{"compound": "ordered KCl0.5Br0.5", "space_group": "C2/m", "method": "GGA-PBEsol", "remark": "doubtful", "hole effective mass (harmonic mean over directions) [m_e]": 1.570}
{"compound": "RbK5I6", "space_group": "C2/m", "method": "r²SCAN", "hole effective mass (harmonic mean over directions) [m_e]": 1.103}
{"compound": "Al2Ga6Te3Se3S2", "space_group": "Pm", "method": "r²SCAN+D3(BJ)", "hole effective mass (harmonic mean over directions) [m_e]": 0.379}
{"compound": "Li2TaNbO6", "space_group": "R3", "system": "(0001)-plane biaxial strain: +2%, cell clamped out of plane", "method": "GGA-PBEsol", "hole effective mass (harmonic mean over directions) [m_e]": 1.991, "E_strained − E_unstrained [meV per atom]": 5.968, "half-trace of the in-plane stress tensor (compression negative) [GPa]": 4.867}